Calculated properties

SiO2(101) (α-cristobalite, 4.9 single silanols/nm²), loss peak (mostly the umbrella of CH3 bonded to Si) in the infrared difference spectrum (after less before, reacting groups only, field normal to the surface, 20 cm-1 line width) of the step O-SiMe3* + ZrCp(NMe2)3 → O-Zr(C5H5)(NMe2)2* + SiMe3(NMe2) (earlier: SiMe3(NMe2) binds at O-H and loses NMe2 as HNMe2), lateral cell size 1.6 nm² by r²SCAN+rVV10 (remark: such values missed their lab check in r2SCAN+rVV10; the product may have lower forms) => harm. freq. 1274 1/cm